According to HSE06 (relaxed in HSE06), an interstitial N2 molecule in amorphous InGaZnO4 (at a site beside a void where it rests at charge 0 as an N2 molecule, with N bonded to no metal, and N bonded to no metal, Fermi level at the conduction band minimum, against N2 gas) (remark: a learned potential made the glass; not checked against measurements; without dispersion; one site in one model; includes a lasting rearrangement of the glass) has a formation energy of the defect in the 0 charge state of 1.41 eV. At the DFT-HSE06 level, an In atom occupying a Si lattice site (In_Si) in 4H-carborundum (4H polytype, charge 0, spin 1/2, on the hexagonal site of Si, about C1 symmetry, nucleus: C with 3 Si at 1.85 to 1.86 Å and 1 In at 2.18 Å, with the most spin) shows an isotropic HFCC for ¹³C of 28.1 MHz, a ¹³C anisotropic hyperfine parameter b (A∥ = a + 2b) of 30.4 MHz, a Voronoi spin population of the atom of 0.312 electrons, an atomic s spin population ρ_s (PAW sphere) of 0.010 electrons and a local p-channel spin population (PAW-sphere projection) of 0.172 electrons.